{"formula": "InSnW₆", "sg": "Pm-3", "case": "lattice fixed to that of Nb₆InSn", "xc": "r2SCAN meta-GGA", "calculated energy band gap [eV]": 0.00}
{"formula": "TaVW₂", "sg": "Fm-3m", "xc": "PET-MAD-S 1.6 (machine-learned potential)", "longitudinal sound speed in the polycrystalline material [km/s]": 4.295, "speed of sound (shear waves, polycrystal) [km/s]": 1.996, "Θ_D (elastic) [K]": 266.7}